DFT results

HSE06 with spin-orbit coupling where it matters, at 300 K gives Mg2AuTaO6 [P21/m] a HSE06 density-of-states hole mass m<sub>dh</sub> of 1.32 m_e.